Compound & Space group & Theory & Minimum direct G0W0 band gap (r2SCAN starting point) [eV] & ΔE$_{g}$ (direct minus fundamental, G0W0 from r²SCAN) [eV] \\
\hline
tetragonal K$_{2}$HgSiTe$_{4}$ & I$\bar{4}$2m, No. 121 & G0W0 from r2SCAN & 1.88 & 0.06 \\